Simulation summary

With LDA, we obtain for Pb4S2TeSe in Pm, #6 a reciprocal of the direction-averaged inverse hole effective mass of 0.214 m_e.
Calculations on LaSO in Cmce, #64 (+1.5% uniaxial strain along [100], other dimensions held) with PBEsol (remark: doubtful) yield a reciprocal of the direction-averaged inverse hole effective mass of 0.843 m_e.
Calculations on Li4ScNbN4 in P2/m, #10 (-1% uniaxial strain along [100]) with PBE yield a reciprocal of the direction-averaged inverse hole effective mass of 0.475 m_e.
Calculations on LaYTa2O8 in C2, #5 with PBEsol yield a reciprocal of the direction-averaged inverse hole effective mass of 2.002 m_e, a Voigt–Reuss–Hill shear modulus of 68.45 GPa, a Young's modulus (Voigt–Reuss–Hill average) of 178.6 GPa, a Poisson's ratio (Voigt–Reuss–Hill average) of 0.305 and a polycrystalline longitudinal elastic wave velocity v_l of 5.603 km s⁻¹.
With PBEsol+D3(BJ), we obtain for a two-dimensional structure of Bi2S3 a reciprocal of the direction-averaged inverse hole effective mass of 0.498 m_e.
With PBEsol, we obtain for In2GeSiO7 in Cm, #8 (-3% uniaxial strain along [100], other dimensions held) a reciprocal of the direction-averaged inverse hole effective mass of 1.950 m_e and a σ (uniaxial, tension positive) of -5.471 GPa.
Calculations on NaLaHf2O6 in Fm-3m, #225 with LDA (remark: doubtful) yield a reciprocal of the direction-averaged inverse hole effective mass of 1.435 m_e.
Calculations on WMoSe2Te2 in P-6m2, #187 (+1.5% biaxial strain in the (0001) plane, other dimensions held) with rSCAN (remark: doubtful: the gap is so narrow that the bands may be inverted) yield a reciprocal of the direction-averaged inverse hole effective mass of 0.598 m_e.
Calculations on Sr2ZrPbO6 in Fm-3m, #225 with optB88-vdW yield a reciprocal of the direction-averaged inverse hole effective mass of 1.305 m_e.
Calculations on Cs4InNbBr12 in R-3m, #166 (+1.6% uniaxial strain along [11-20]) with PBE (remark: doubtful) yield a reciprocal of the direction-averaged inverse hole effective mass of 2.210 m_e.
With PBEsol, we obtain for Al3As2Sb in Imm2 (remark: doubtful) a reciprocal of the direction-averaged inverse hole effective mass of 0.214 m_e.
With PBEsol, we obtain for GaB4P5 in Cm, #8 (+1.2% biaxial strain in the (001) plane) a reciprocal of the direction-averaged inverse hole effective mass of 0.311 m_e, an E_strained − E_unstrained of 3.749 meV per atom and a half-trace of the in-plane stress tensor (compression negative) of 3.868 GPa.
Calculations on Cs3SbAsBr9 in P3m1, #156 (on the lattice of Cs3SbAsI9) with PBE+D3(BJ) yield a reciprocal of the direction-averaged inverse hole effective mass of 2.263 m_e.
Calculations on Li2VNbO6 in R3, #146 (on the lattice of Li2TaNbO6) with LDA yield a reciprocal of the direction-averaged inverse hole effective mass of 1.914 m_e.
Calculations on alpha-BiB3O6 in C2, #5 (+2.25% biaxial strain in the (100) plane, other dimensions held) with mBJ (remark: doubtful) yield a reciprocal of the direction-averaged inverse hole effective mass of 1.642 m_e.
Calculations on CsAuCuI3 in Ama2 with PBE yield a reciprocal of the direction-averaged inverse hole effective mass of 1.661 m_e.
Calculations on GaAlO3 in R3c, #161 (+1% biaxial strain in the (0001) plane) with LDA yield a reciprocal of the direction-averaged inverse hole effective mass of 1.583 m_e and a half-trace of the in-plane stress tensor (compression negative) of 5.280 GPa.
With PBE, we obtain for B1 MgO (at 4.5 GPa) a reciprocal of the direction-averaged inverse hole effective mass of 0.862 m_e.
With r2SCAN+rVV10, we obtain for VFeP2S6 in C2 a reciprocal of the direction-averaged inverse hole effective mass of 3.932 m_e and a largest atomic spin magnetic moment of 3.282 μB.
Calculations on CaCdF4 in P4/mmm with LDA yield a reciprocal of the direction-averaged inverse hole effective mass of 1.921 m_e.
Calculations on Ca2MgCdN2I2 in Cmm2 with PBEsol (remark: doubtful) yield a reciprocal of the direction-averaged inverse hole effective mass of 2.056 m_e.
Calculations on HfZr2O6 in C2, #5 (+1.2% uniaxial strain along [100]) with PBE (remark: doubtful) yield a reciprocal of the direction-averaged inverse hole effective mass of 2.184 m_e.
Calculations on NaLiTaNbO6 in C2, #5 (-0.5% uniaxial strain along [001]) with PBE yield a reciprocal of the direction-averaged inverse hole effective mass of 1.991 m_e, an E_strained − E_unstrained of 0.171 meV per atom and a σ (uniaxial, tension positive) of -0.487 GPa.
With r²SCAN, we obtain for Li4HfCO6 in C2, #5 (remark: doubtful) a reciprocal of the direction-averaged inverse hole effective mass of 2.320 m_e.